Calculated properties

r2SCAN meta-GGA gives LuAu2GaS4 in I-4 a conduction-band effective mass of 0.23 m_0.
GGA-PBEsol predicts that ZnTiO3 in Cmc21, No. 36 (remark: doubtful) has a conduction-band effective mass of 2.08 m_0.
DFT-LDA gives CaBePH in P3m1 a conduction-band effective mass of 0.73 m_0.
GGA-PBEsol predicts that Sr3Ti2GeO9 in P-3m1, No. 164 has a conduction-band effective mass of 0.94 m_0.